formula & symmetry & case & functional & remark & result \\
\hline
CaFeSn3 & I4mm & (100) slab, 4.7 Å film & HSE06 & - & density of states N(E) averaged over approximately EF ± 0.2 eV 0.421 states/eV per atom; DOS spin polarization near EF 37.83 %; maximum atom-resolved spin moment 2.844 Bohr magnetons \\
BaPtGa3 & I4mm & (100) slab, 11.2 Å film & optB88-vdW & - & density of states N(E) averaged over approximately EF ± 0.2 eV 0.615 states/eV per atom \\
YGaGe & P3m1 & (11-20) surface, 8.2 Å film & LDA & - & density of states N(E) averaged over approximately EF ± 0.2 eV 0.453 states/eV per atom \\
MgNb2Rh3 & P4/mmm & (101) slab, 11.2 Å film & r2SCAN & - & density of states N(E) averaged over approximately EF ± 0.2 eV 0.688 states/eV per atom \\
Ru4CuAl5 & P4/m & - & r2SCAN+SOC & - & density of states N(E) averaged over approximately EF ± 0.2 eV 0.275 states/eV per atom \\
Nb4W5 & I4/mmm & (100) surface, 9.6 Å film & r2SCAN & doubtful & density of states N(E) averaged over approximately EF ± 0.2 eV 0.881 states/eV per atom \\
Ra2Si & Fm-3m & - & PBEsol & - & density of states N(E) averaged over approximately EF ± 0.2 eV 0.319 states/eV per atom; average Fermi velocity 2.735 10⁵ m/s \\
CaAg2ZnF8 & C2/m & (010) slab, 10.3 Å film & HSE03 & - & density of states N(E) averaged over approximately EF ± 0.2 eV 0.374 states/eV per atom \\
Ti2WSi2 & P4/mbm & (100) surface, 9.7 Å film & LDA & - & density of states N(E) averaged over approximately EF ± 0.2 eV 0.788 states/eV per atom \\
Zr4Zn2S & C2/m & - & HSE06 & - & density of states N(E) averaged over approximately EF ± 0.2 eV 0.672 states/eV per atom \\
Ir3RhAl4 & I4/mmm & - & HSE12 & - & density of states N(E) averaged over approximately EF ± 0.2 eV 0.172 states/eV per atom \\
Au5Ag4Al & P4/mmm & (110) slab, 8.3 Å film & HSE06 & doubtful & density of states N(E) averaged over approximately EF ± 0.2 eV 0.206 states/eV per atom \\
K2IrO4 & C2/m & (001) surface, 11.6 Å film & r2SCAN+D3(BJ) & - & density of states N(E) averaged over approximately EF ± 0.2 eV 0.378 states/eV per atom; DOS spin polarization near EF 98.16 %; maximum atom-resolved spin moment 0.402 Bohr magnetons \\
BaNi2Ga2 & I4/mmm & (100) surface, 4.2 Å film & HSE06 & doubtful & density of states N(E) averaged over approximately EF ± 0.2 eV 0.566 states/eV per atom \\
Zr2Co2Sn & Cmmm & (100) slab, 7.7 Å film & HSE06 & - & density of states N(E) averaged over approximately EF ± 0.2 eV 0.461 states/eV per atom \\
WInO4 & Cmmm & (010) slab, 7.0 Å film & HSEsol & - & density of states N(E) averaged over approximately EF ± 0.2 eV 0.366 states/eV per atom \\
TaMo5 & P-3m1 & (10-10) slab, 11.6 Å film & PBEsol & - & density of states N(E) averaged over approximately EF ± 0.2 eV 0.733 states/eV per atom \\
Sc2HfIn3 & P4/mmm & (101) slab, 9.2 Å film & rev-vdW-DF2 & - & density of states N(E) averaged over approximately EF ± 0.2 eV 1.045 states/eV per atom \\
Pd4Cu5 & Immm & (001) slab, 10.6 Å film & r2SCAN & - & density of states N(E) averaged over approximately EF ± 0.2 eV 0.508 states/eV per atom \\
Mg2Sc2Co & I4/mmm & (101) slab, 12.3 Å film & PBEsol & - & density of states N(E) averaged over approximately EF ± 0.2 eV 0.808 states/eV per atom; DOS spin polarization near EF 2.59 %; maximum atom-resolved spin moment 0.245 Bohr magnetons \\
CrPtNi3 & C2/m & (010) surface, 3.6 Å film & HSE06 & - & density of states N(E) averaged over approximately EF ± 0.2 eV 0.689 states/eV per atom \\
LaCoZn & P-62m & (10-10) slab, 6.1 Å film & r2SCAN+rVV10 & doubtful & density of states N(E) averaged over approximately EF ± 0.2 eV 0.652 states/eV per atom \\
SrPdIn & Pnma & (001) slab, 12.7 Å film & HSE06 & - & density of states N(E) averaged over approximately EF ± 0.2 eV 0.507 states/eV per atom \\
Mo2GeSi3 & P4mm & (110) slab, 6.8 Å film & mBEEF & - & density of states N(E) averaged over approximately EF ± 0.2 eV 0.636 states/eV per atom \\